First-principles data

formula  space group  system  theory  result
Ge2Ga2Te5  P-3m1  -  rVV10  lowest optical phonon at the zone centre (negative if imaginary) -60.64 cm⁻¹
KNaGa2Te4  I422  +2% uniaxial strain along [110], other dimensions held  MACE-MPA-0 (machine-learned potential)  lowest optical phonon at the zone centre (negative if imaginary) 25.55 cm⁻¹
lanthanum yttriate  P3m1  at 7.5 GPa  DFT (PBEsol)  lowest optical phonon at the zone centre (negative if imaginary) 130.7 cm⁻¹; mean electronic relative permittivity 4.785
TiTa  Cmmm  -2.4% uniaxial strain along [100]  EAM (force field)  lowest optical phonon at the zone centre (negative if imaginary) 71.40 cm⁻¹
Mg3SbH3  Pm-3m  -  DFT (PBEsol)  lowest optical phonon at the zone centre (negative if imaginary) -408.9 cm⁻¹; mean electronic relative permittivity 7.052; long-wavelength refractive index (mean over directions) 2.655; birefringence (extraordinary less ordinary index) 0.000
PbLaFe2O6  R32  -  PET-OMat-S (machine-learned potential)  lowest optical phonon at the zone centre (negative if imaginary) -39.30 cm⁻¹
silver(I) selenide  I4/mmm  -  PBE+D3(BJ)  lowest optical phonon at the zone centre (negative if imaginary) 84.49 cm⁻¹
RuCoIrSi6  Imm2  -  PET-OMat-S (machine-learned potential)  lowest optical phonon at the zone centre (negative if imaginary) 98.39 cm⁻¹
KTlAl2Cl8  Cmmm  -  vdW-DF-cx  lowest optical phonon at the zone centre (negative if imaginary) -68.67 cm⁻¹
Ge3Hf3N8  P-6  -  PET-OMat-S (machine-learned potential)  lowest optical phonon at the zone centre (negative if imaginary) -151.3 cm⁻¹
rutile-type palladium difluoride  -  -  PET-OMat-S (machine-learned potential)  lowest optical phonon at the zone centre (negative if imaginary) 94.46 cm⁻¹
WS2  P63/mmc  -  PBE+D3(BJ)  lowest optical phonon at the zone centre (negative if imaginary) 29.22 cm⁻¹
In2GaAs3  I-4m2  on the lattice of In2GaSb3  DFT (PBEsol)  lowest optical phonon at the zone centre (negative if imaginary) 50.03 cm⁻¹
Ga2SiTe  P3m1  +2% biaxial strain in the (0001) plane  DFT-LDA  lowest optical phonon at the zone centre (negative if imaginary) 43.20 cm⁻¹
Pb2AsNbO6  Pmm2  -  SevenNet-l3i5 (machine-learned potential)  lowest optical phonon at the zone centre (negative if imaginary) -288.7 cm⁻¹
CoPdSi  F-43m  -  DFT (PBE)  lowest optical phonon at the zone centre (negative if imaginary) 233.0 cm⁻¹